Simulation summary

r²SCAN+rVV10 run on rock-salt AgCl finished: mh* (harmonic average over directions) = 0.686 m0
DFT (PBEsol) run on ScAs2AlO6 (space group No. 146), at 7.5 GPa finished: unit-cell edge length a = 5.394 Å, lattice constant c = 13.97 Å, crystallographic density Dx = 4.498 g cm⁻³, average distance from each atom to its closest neighbor = 1.858 Å, average of the 3 shortest interatomic distances from the Sc site = 1.965 Å